{"compound": "Mo4SeS5Te2", "system": "sheet", "method": "PET-OMAD-S (machine-learned potential)", "energy of mixing from Mo2S3Te and Mo2Se3Te as such sheets [meV/atom]": 2.609}
{"compound": "delta′-dititanium nitride", "system": "(001) surface, 8.8 Å film", "method": "PBE", "work function [eV]": 3.54}
{"compound": "orthorhombic Si5CGe4", "space_group": "No. 44", "method": "PET-OMat-S (machine-learned potential)", "volume [Å³/atom]": 19.0}
{"compound": "In", "system": "(001) film, about 13 Å thick, with Sn for the outermost In", "method": "rSCAN", "work function [eV]": 4.09}